DFT results

| crystal | symmetry | system | functional | remark | surface energy [J/m²] |
|---|---|---|---|---|---|
| tetragonal PdAu2In | I-4m2 | (100) surface, t_film = 8.2 Å | PET-OMAD-S (machine-learned potential) | - | 1.2 |
| rhombohedral B4PAsSb2 | R3m | (11-20) surface, t_film = 3.5 Å | DFT-HSE06 | doubtful: it includes the strain energy of another functional's geometry | 0.9 |
| tetragonal Ta2AlO6 | P4_2/mnm | (100) surface, t_film = 4.6 Å | DFT-r2SCAN | - | 1.4 |
| PtPdSi4 | R-3m | (11-20) surface, 4.1 Å film | DFT (LDA) | doubtful: it includes the strain energy of another functional's geometry | 1.4 |
| monoclinic HfVO4 | P2/c | (010) surface, t_film = 5.1 Å | LDA+SOC | doubtful: it includes the strain energy of another functional's geometry | 1.1 |
| WPd12 | Im-3 | (001) surface, 7.3 Å film | DFT-HSE06 | doubtful: it includes the strain energy of another functional's geometry | 1.6 |
| tetragonal YHf4Ru5 | P4/mmm | (110) surface, t_film = 9.1 Å | r2SCAN+SOC | doubtful: it includes the strain energy of another functional's geometry | 2.4 |
| orthorhombic Sc6FeZn5 | Immm | (001) surface, t_film = 20.6 Å | DFT-r2SCAN | - | 1.4 |